- amorphous indium gallium zinc oxide with an atomic ratio of In:Ga:Zn = 1:1:2, O atom (neighbours Zn at 1.91 Å (which has 4 O), Zn at 2.02 Å (4 O), Zn at 2.03 Å (4 O), In at 2.19 Å (5 O)), non-defective cell, melt-quench realization 8: LAK ΔSCF on r2SCAN geometries (remark: not checked against measurements; a learned potential made the glass) core-level O 1s binding-energy shift (relative to its element's mean in the defect-free film) 0.49 eV
- HfSiO4 on Si(001), O atom (bonded to 1 Si at 1.62 Å and 2 Hf at 2.21 to 2.30 Å; 2.2 Å from the defect's centre; 5.3 Å into the amorphous HfSiO4 from the interface) at an O vacancy (charge 0; 5.7 Å into the amorphous HfSiO4 from the interface) in a stack: r2SCAN ΔSCF on HSE06 geometries (remark: atoms' shifts narrowly missed their lab check; one small model of the interface) core-level O 1s binding-energy shift (relative to the same atom without the defect) 0.04 eV